Q: What does r2SCAN+rVV10 give for CaSr₂Se₃ [#164] (T = 600 K)?
A: The lattice thermal conductivity κ_L in the a direction is 4.1 W/(m·K), the lattice thermal conductivity κ_l in the b direction is 4.1 W/(m·K) and the κ_L along c is 4.1 W/(m·K).